Calculated properties

- wurtzite GaN with Ca on 16.7% of the cation sites and Si on 16.7% of the cation sites, (0001) film at 0% biaxial strain, one quasi-random Ga32Ca8Si8N48 cell: r²SCAN+rVV10 ECN of N 3.3, average length of bonds to N 1.905 Å
- vanadium- and nitrogen-doped tetragonal ZrO₂ (space group P42/nmc) with V on 6.25% of the cation sites and N on 3.12% of the anion sites, fully relaxed, single Zr₃₀V₂O₆₂N₂ SQS: r²SCAN+rVV10 ECN of N 1.1, average length of bonds to N 1.718 Å
- layered hexagonal (held flat) GaN with Ca on 8.33% of the cation sites and Sn on 8.33% of the cation sites, stress-free, one quasi-random Ga40Ca4Sn4N48 cell: r²SCAN+rVV10 ECN of N 3.6, average length of bonds to N 1.986 Å
- rock salt AlN with Li on 12.5% of the cation sites and Si on 25% of the cation sites, stress-free, one quasi-random Al30Si12Li6N48 cell: r²SCAN+rVV10 ECN of N 5.6, average length of bonds to N 1.981 Å